First-principles data

G0W0 from r2SCAN (with r2SCAN's spin-orbit coupling added) gives CsTl₃I₄ (cesium thallium iodide) in #221 a calculated direct QP gap (G₀W₀+SOC) of 3.38 eV and a smallest vertical gap minus band gap by single-shot GW including spin-orbit effects of 0.00 eV. G0W0 from r2SCAN gives K2LiVO4 in I-4 a calculated direct QP gap (G₀W₀+SOC) of 6.95 eV and a smallest vertical gap minus band gap by single-shot GW including spin-orbit effects of 0.07 eV. G0W0 from r2SCAN (with r2SCAN's spin-orbit coupling added) predicts that Pb₂V₂O₇ (lead vanadium oxide) in #15 has a calculated direct QP gap (G₀W₀+SOC) of 4.33 eV and a smallest vertical gap minus band gap by single-shot GW including spin-orbit effects of 0.02 eV. G0W0 from r2SCAN (with r2SCAN's spin-orbit coupling added) predicts that LiGaH₄ (lithium gallium hydride) in #63 has a calculated direct QP gap (G₀W₀+SOC) of 7.90 eV and a smallest vertical gap minus band gap by single-shot GW including spin-orbit effects of 0.76 eV. G0W0 from r2SCAN gives KMgP (potassium magnesium phosphide) in #129 a calculated direct QP gap (G₀W₀+SOC) of 3.08 eV and a smallest vertical gap minus band gap by single-shot GW including spin-orbit effects of 0.04 eV. G0W0 from r2SCAN (with r2SCAN's spin-orbit coupling added) predicts that BaPb₂S₃ (barium lead sulfide) in #63 has a calculated direct QP gap (G₀W₀+SOC) of 1.44 eV and a smallest vertical gap minus band gap by single-shot GW including spin-orbit effects of 0.00 eV. G0W0 from r2SCAN (with r2SCAN's spin-orbit coupling added) predicts that Al₃Na₄Ge₃O₁₂I in #218 has a calculated direct QP gap (G₀W₀+SOC) of 6.60 eV and a smallest vertical gap minus band gap by single-shot GW including spin-orbit effects of 0.00 eV. G0W0 from r2SCAN (with r2SCAN's spin-orbit coupling added) gives BaTa₂O₆ (barium tantalum oxide) in #123 a calculated direct QP gap (G₀W₀+SOC) of 4.23 eV and a smallest vertical gap minus band gap by single-shot GW including spin-orbit effects of 0.35 eV. G0W0 from r2SCAN (with r2SCAN's spin-orbit coupling added) predicts that MgCdSn₂P₄ (magnesium cadmium tin phosphide) in #82 has a calculated direct QP gap (G₀W₀+SOC) of 1.72 eV and a smallest vertical gap minus band gap by single-shot GW including spin-orbit effects of 0.00 eV. G0W0 from r2SCAN (with r2SCAN's spin-orbit coupling added) predicts that RhTe6Br3 in R-3c has a calculated direct QP gap (G₀W₀+SOC) of 1.72 eV and a smallest vertical gap minus band gap by single-shot GW including spin-orbit effects of 0.23 eV. G0W0 from r2SCAN (with r2SCAN's spin-orbit coupling added) gives ZnLi₂GeS₄ in #31 a calculated direct QP gap (G₀W₀+SOC) of 4.08 eV and a smallest vertical gap minus band gap by single-shot GW including spin-orbit effects of 0.00 eV. G0W0 from r2SCAN (with r2SCAN's spin-orbit coupling added) predicts that SrAuSeF in Cmme has a calculated direct QP gap (G₀W₀+SOC) of 2.15 eV and a smallest vertical gap minus band gap by single-shot GW including spin-orbit effects of 0.15 eV. G0W0 from r2SCAN (with r2SCAN's spin-orbit coupling added) predicts that CsCl₃ (cesium chloride) in #140 has a calculated direct QP gap (G₀W₀+SOC) of 5.30 eV and a smallest vertical gap minus band gap by single-shot GW including spin-orbit effects of 0.00 eV. G0W0 from r2SCAN gives α-AlLiH₄ a calculated direct QP gap (G₀W₀+SOC) of 7.66 eV and a smallest vertical gap minus band gap by single-shot GW including spin-orbit effects of 0.22 eV. G0W0 from r2SCAN (with r2SCAN's spin-orbit coupling added) gives PtRb₂Cl₂F₄ in #139 a calculated direct QP gap (G₀W₀+SOC) of 4.78 eV and a smallest vertical gap minus band gap by single-shot GW including spin-orbit effects of 0.00 eV. G0W0 from r2SCAN (with r2SCAN's spin-orbit coupling added) predicts that SbAsO₄ in #11 has a calculated direct QP gap (G₀W₀+SOC) of 5.89 eV and a smallest vertical gap minus band gap by single-shot GW including spin-orbit effects of 0.25 eV. G0W0 from r2SCAN (with r2SCAN's spin-orbit coupling added) gives NaSbSe₂ in #166 a calculated direct QP gap (G₀W₀+SOC) of 1.43 eV and a smallest vertical gap minus band gap by single-shot GW including spin-orbit effects of 0.25 eV. G0W0 from r2SCAN (with r2SCAN's spin-orbit coupling added) predicts that Tl₂Mo₂O₇ (thallium molybdenum oxide) in #2 has a calculated direct QP gap (G₀W₀+SOC) of 4.96 eV and a smallest vertical gap minus band gap by single-shot GW including spin-orbit effects of 0.00 eV. G0W0 from r2SCAN (with r2SCAN's spin-orbit coupling added) predicts that KTl₃F₄ (potassium thallium fluoride) in #99 has a calculated direct QP gap (G₀W₀+SOC) of 4.62 eV and a smallest vertical gap minus band gap by single-shot GW including spin-orbit effects of 0.03 eV. G0W0 from r2SCAN (with r2SCAN's spin-orbit coupling added) predicts that TaK₂SbO₆ in #166 has a calculated direct QP gap (G₀W₀+SOC) of 3.71 eV and a smallest vertical gap minus band gap by single-shot GW including spin-orbit effects of 0.00 eV. G0W0 from r2SCAN (with r2SCAN's spin-orbit coupling added) predicts that CdSiP₂ in #122 has a calculated direct QP gap (G₀W₀+SOC) of 2.17 eV and a smallest vertical gap minus band gap by single-shot GW including spin-orbit effects of 0.00 eV. G0W0 from r2SCAN (with r2SCAN's spin-orbit coupling added) predicts that GaSi₃P in #160 has a calculated direct QP gap (G₀W₀+SOC) of 1.88 eV and a smallest vertical gap minus band gap by single-shot GW including spin-orbit effects of 0.50 eV. G0W0 from r2SCAN (with r2SCAN's spin-orbit coupling added) predicts that Li₂ZnI₄ (lithium zinc iodide) in #121 has a calculated direct QP gap (G₀W₀+SOC) of 5.33 eV and a smallest vertical gap minus band gap by single-shot GW including spin-orbit effects of 0.00 eV. G0W0 from r2SCAN (with r2SCAN's spin-orbit coupling added) predicts that CdBrF in #129 has a calculated direct QP gap (G₀W₀+SOC) of 3.99 eV and a smallest vertical gap minus band gap by single-shot GW including spin-orbit effects of 0.22 eV. G0W0 from r2SCAN (with r2SCAN's spin-orbit coupling added) predicts that Te₂SO₇ in #31 has a calculated direct QP gap (G₀W₀+SOC) of 5.64 eV and a smallest vertical gap minus band gap by single-shot GW including spin-orbit effects of 0.04 eV. G0W0 from r2SCAN (with r2SCAN's spin-orbit coupling added) gives Tl₂SbF₅ in #99 a calculated direct QP gap (G₀W₀+SOC) of 6.49 eV and a smallest vertical gap minus band gap by single-shot GW including spin-orbit effects of 0.38 eV. G0W0 from r2SCAN (with r2SCAN's spin-orbit coupling added) gives TlGaO2 in R32 a calculated direct QP gap (G₀W₀+SOC) of 4.01 eV and a smallest vertical gap minus band gap by single-shot GW including spin-orbit effects of 0.12 eV. G0W0 from r2SCAN (with r2SCAN's spin-orbit coupling added) gives Hg₂GeO₄ in #70 a calculated direct QP gap (G₀W₀+SOC) of 2.76 eV and a smallest vertical gap minus band gap by single-shot GW including spin-orbit effects of 0.10 eV. G0W0 from r2SCAN (with r2SCAN's spin-orbit coupling added) gives LiBaAgSe₂ (lithium barium silver selenide) in #156 a calculated direct QP gap (G₀W₀+SOC) of 2.43 eV and a smallest vertical gap minus band gap by single-shot GW including spin-orbit effects of 0.00 eV. G0W0 from r2SCAN (with r2SCAN's spin-orbit coupling added) gives ZnBeBr₄ (zinc beryllium bromide) in #23 a calculated direct QP gap (G₀W₀+SOC) of 6.57 eV and a smallest vertical gap minus band gap by single-shot GW including spin-orbit effects of 0.00 eV. G0W0 from r2SCAN (with r2SCAN's spin-orbit coupling added) predicts that SnLi₂GeS₄ in #5 has a calculated direct QP gap (G₀W₀+SOC) of 3.16 eV and a smallest vertical gap minus band gap by single-shot GW including spin-orbit effects of 0.25 eV. G0W0 from r2SCAN (with r2SCAN's spin-orbit coupling added) gives CsIBr₂ in #166 a calculated direct QP gap (G₀W₀+SOC) of 4.25 eV and a smallest vertical gap minus band gap by single-shot GW including spin-orbit effects of 0.33 eV.